Calculated properties

- Hf2Zr2Ti (space group Cmcm), partner: GaN(10-10), face: (0 1 0): r²SCAN+rVV10 with HSE06's edges Schottky barrier for electrons against GaN(10−10) by r2SCAN+rVV10 with HSE06's edges 1.46 eV, Schottky barrier for holes against GaN(10−10) by r2SCAN+rVV10 with HSE06's edges 1.78 eV